Computed values

1. a-InGaZnO$_4$ at a low density of 5.53 g/cm³, Zn atom (with a share of the trapped electrons; neighbours O at 1.99, 2.02 and 2.15 Å; nearest metal Ga at 2.44 Å; 2.67 Å from the defect) at an O vacancy holding one H (charge -1; as H on metal; the missing O was bonded to 2 In and 1 Zn; nearest metals In at 2.0 Å, In at 2.1 Å, Zn at 2.7 Å, Zn at 3.5 Å and In at 3.6 Å): r2SCAN (remark: a learned potential made the glass; it may ionize in a larger cell; metals trap two of the electrons, and in HSE06 such forms are almost never as stable as charge +1) gain of s electrons in the atom's sphere (relative to the same atom without the defect) 0.08